Simulation summary

Within transition-state theory on optB88-vdW//r2SCAN+rVV10, the reaction [C2H5S]* + Ru(tmm)(CO)3 → [C2H5S]Ru(tmm)(CO)2* + CO (Ru(tmm)(CO)3 = tricarbonyl(trimethylenemethane)ruthenium) at a full inhibitor layer of ethanethiol (bound by EtSH → C2H5S* + ½ H2; 5.0 per nm²) on clean TiN(100) (1.78 nm² cell, gas at 10 Pa) (remark: not checked against measurements; an unconfirmed saddle; other bonds change too; with estimated vibrations) is found to have a log10 of the reverse rate constant in s⁻¹ at 250 °C of 6.7 and a log10 of the reactive sticking probability at 250 °C of -21.2.

Within transition-state theory on r2SCAN+rVV10, the reaction HfCpCl3 → Hf(C5H5)Cl2* + Cl* (HfCpCl3 = trichloro(cyclopentadienyl)hafnium) on hydroxylated m-ZrO2(-111), bridging OH coverage 4.5 nm⁻² (1.33 nm² cell, gas at 10 Pa) (remark: this method missed its lab check on sticking probabilities) is found to have a log10 of the reverse rate constant in s⁻¹ at 250 °C of 2.9.

Within transition-state theory on HSE06-D3(BJ)//r2SCAN+rVV10, the reaction O-H* + HBpin → O-B(pin)* + H2 (HBpin = pinacolborane) on amorphous Al2O3 with 7.2×10¹⁴ OH/cm² (1.11 nm² cell, gas at 10 Pa) (remark: r2SCAN+rVV10 missed its lab check on sticking probabilities; a higher saddle may lie on the way; one patch of a glass that a learned potential made; other bonds change too; the slab has a lower form) is found to have a log10 of the reverse rate constant in s⁻¹ at 250 °C of -1.9 and a log10 of the reactive sticking probability at 250 °C of -0.8.

Within transition-state theory on optB88-vdW//r2SCAN+rVV10, the reaction C2F3O2* → C2F3O* + O* at a full inhibitor layer of CF3COOH (bound by CF3COOH → C2O2F3* + ½ H2; 6.3 per nm²) on bare (0001) face of ruthenium (1.57 nm² cell) (remark: r2SCAN+rVV10 missed its lab check on layers' densities and losses; the products may lie far above their lowest places) is found to have a log10 of the reverse rate constant in s⁻¹ at 250 °C of 9.5.

Within transition-state theory on r2SCAN+rVV10, the reaction O-H* + Ru(PhEt)(Et-chd) → O-Ru(PhEt)(Et-chd·H)* (Ru(PhEt)(Et-chd) = (1-ethyl-1,4-cyclohexadiene)(ethylbenzene)ruthenium) on amorphous SiO2 with 4.1×10¹⁴ OH/cm² (1.45 nm² cell, gas at 10 Pa) (remark: this method missed its lab check on sticking probabilities; a higher saddle may lie on the way; a lower path may exist; an approximate top, which may be no true saddle; one patch of a glass that a learned potential made; the slab has a lower form) is found to have a log10 of the reverse rate constant in s⁻¹ at 250 °C of 7.6.

Within transition-state theory on rev-vdW-DF2//r2SCAN+rVV10, the reaction HfCl4 → HfCl3* + Cl* at a full inhibitor layer of acetylacetone (enol) (bound by Hacac → C5H7O2* + ½ H2; 2.7 per nm²), less one molecule per cell, on bare Cu(111) (1.48 nm² cell, gas at 10 Pa) (remark: not checked against measurements; with estimated vibrations) is found to have a log10 of the reverse rate constant in s⁻¹ at 250 °C of 11.4.

Within transition-state theory on rev-vdW-DF2//r2SCAN+rVV10, the reaction Hf(NMe2)4 → C8H23HfN4* + H* (by C-H scission; Hf(NMe2)4 = tetrakis(dimethylamido)hafnium) at a full inhibitor layer of butanal (bound by butanal → C4H7O* + ½ H2; 5.9 per nm²), less one molecule per cell, on bare (110) face of molybdenum (1.54 nm² cell, gas at 10 Pa) (remark: not checked against measurements; a product has no bond to the surface, and might desorb; with estimated vibrations) is found to have a log10 of the reverse rate constant in s⁻¹ at 250 °C of 1.8.

The reaction N-H* + Ru(EtCp)2 → N-Ru(EtCp)* + EtCpH (Ru(EtCp)2 = bis(ethylcyclopentadienyl)ruthenium) at a full inhibitor layer of HCOOH (bound by HCOOH + NH2* → CHO2* + NH3; 4.3 per nm²), less one molecule per cell, on amorphous Si3N4 with 4.3 NH2 and 4.3 NH per nm² (1.16 nm² cell, gas at 10 Pa) was studied in transition-state theory on rev-vdW-DF2//r2SCAN+rVV10 (remark: not checked against measurements; an unconfirmed saddle; its edge-sharing tetrahedra may be unusually reactive; one patch of a glass that a learned potential made; the slab has a lower form; with estimated vibrations), where its log10 of the reverse rate constant in s⁻¹ at 250 °C equals 3.5 and its log10 of the reactive sticking probability at 250 °C equals -24.6.

The reaction O-H* + Hf(OtBu)4 → O-Hf(OtBu)3* + tBuOH (Hf(OtBu)4 = tetrakis(tert-butoxo)hafnium) on Cu2O(100) with a bridging OH density of 5.6 nm⁻², as a model of the native oxide on Cu (1.43 nm² cell, gas at 10 Pa) was studied in transition-state theory on HSE06-D3(BJ)//r2SCAN+rVV10 (remark: r2SCAN+rVV10 missed its lab check on sticking probabilities; crowded by its periodic images), where its log10 of the reverse rate constant in s⁻¹ at 250 °C equals 5.9 and its log10 of the reactive sticking probability at 250 °C equals 0.0.

Within transition-state theory on rev-vdW-DF2//r2SCAN+rVV10, the reaction MoF6 → MoF5* + F* at a full inhibitor layer of aniline (bound by aniline → C6H6N* + ½ H2; 2.0 per nm²) on bare (110) face of tungsten (1.48 nm² cell, gas at 10 Pa) (remark: not checked against measurements; an unconfirmed saddle; other bonds change too; with estimated vibrations) is found to have a log10 of the reverse rate constant in s⁻¹ at 400 °C of 5.5.

The reaction O-H* + SiMe3(NMe2) → O-SiMe3* + HNMe2 (SiMe3(NMe2) = (dimethylamino)trimethylsilane) on disordered RuO2 layer on Ru(0001), with 3.8 OH per nm² (a model of ruthenium's native oxide) (1.57 nm² cell, gas at 10 Pa) was studied in transition-state theory on r2SCAN+rVV10 (remark: this method missed its lab check on sticking probabilities; a structure isn't fully relaxed; its electronic state is in doubt; one patch of a glass that a learned potential made; other bonds change too; with estimated vibrations), where its log10 of the reverse rate constant in s⁻¹ at 250 °C equals -3.4 and its log10 of the reactive sticking probability at 250 °C equals -0.6.

The reaction Mo(C6H6)2 → C12H11Mo* + H* (by C-H scission) on bare Co(0001) (0.84 nm² cell, gas at 10 Pa) was studied in transition-state theory on rev-vdW-DF2//r2SCAN+rVV10 (remark: this method missed its lab check on sticking probabilities; a higher saddle may lie on the way; crowded by its periodic images), where its log10 of the reverse rate constant in s⁻¹ at 250 °C equals 8.3.